First-principles data

1. Ge2CO2, two-dimensional structure, +1.5% biaxial strain in its plane: DFT (PBEsol) theoretical smallest direct gap 1.626 eV
2. indium gallium aluminum oxide InGaAl2O6 (R3, no. 146): DFT (PBEsol) theoretical smallest direct gap 3.333 eV
3. Hg2BrI (I4mm), +3% biaxial strain in the (110) plane: PBE0@PBE (remark: doubtful: the k-points may have missed a band edge, or a crossing of bands) theoretical smallest direct gap 3.801 eV
4. ordered GeS0.5Te0.5 (Pm, no. 6), +1.6% biaxial strain in the (001) plane: hybrid DFT (HSE06) theoretical smallest direct gap 0.570 eV
5. Cd2OS (P3m1, no. 156), +3.6% biaxial strain in the (0001) plane: MS2 (remark: doubtful: the gap is so narrow that the bands may be crossed or inverted) theoretical smallest direct gap 0.022 eV
6. GeSi6 (R3m): DFT (LDA) theoretical smallest direct gap 1.250 eV
7. GaSbTe3 (Cc, no. 9): DFT (PBE) theoretical smallest direct gap 0.649 eV
8. Cd2SSe (P-4m2), on the lattice of Hg2SSe: DFT (PBEsol) theoretical smallest direct gap 0.627 eV